Simulation summary

compound, symmetry, system, method, result
CrF3, Pm-3m, -, LDA+SOC, theoretical bandgap 0.00 eV
trigonal Co3CuAl2, P3m1, at p = 1.5 GPa, v2-sregTM, total magnetic moment per atom 0.66 Bohr magnetons per atom
cubic LiAlC4N4, P-43m, -, PET-OMAD-S+D3(BJ) (machine-learned potential), E_form 0.10 eV per atom
orthorhombic Zr3TiNb2Ge4, Amm2, "[001], [010] shear strain component = +2.25%", optB88-vdW, theoretical bandgap 0.00 eV